Computed values

Task: estimate the r²SCAN result for a C3≡Si• dangling bond near the Al$_{2}$O$_{3}$/4H-SiC(0001) interface (0.8 Å into the 4H-SiC from interface 1, the Si face, (0001), of 4H-SiC against Al2O3, total charge +1, reaction: Si-H → bare Si + H in a nearby bond) (remark: one path at one site in one model; the same calculation in HSE06 missed its lab check).
Answer: energy of the transition state relative to the neutral passivated site alone and a hole at the valence edge of 4H-SiC 2.68 eV